Calculated properties

ordered Ga2.5Al0.5P2Bi in Pmm2
functional: GGA-PBEsol
bulk elastic modulus: 65 GPa

C3MoSiTi in P3m1
functional: GGA-PBEsol
bulk elastic modulus: 201 GPa